Calculated properties

We ran HSE06 ΔSCF on r2SCAN+rVV10 geometries on an N atom (in C6H19AlN3; bonded to 2 C and Al; one of 2 alike) of reacted Al(NMe2)3 (turned into C6H19AlN3 (with H from the slab, on Si)) on (2×1)-reconstructed Si(100) surface with each dimer atom capped by one H (0.85 nm⁻² coverage) (remark: its lab check passed, but had no case like this; other products may be lower) and found that its core-level N 1s binding energy (from the vacuum level of the adsorbate-free surface, calibrated to one measured line) is 402.32 eV.